DFT results

1. hydroxyl-terminated wurtzite ZnO(0001) with bridging OH at a surface density of 5.6 nm⁻², surface Zn atom (bonded to 4 O; 1.1 Å below the adsorbate-free surface's top heavy atom) beside the adsorbed product of the step OH* + tBuOH → OtBu* + H2O, θ = 0.92 nm⁻²: r2SCAN ΔSCF on r2SCAN+rVV10 geometries (remark: the slab has an unscreened polarization field; the product may have lower forms) final-state contribution to the Zn 2p3/2 core-level shift relative to the substrate peak 0.29 eV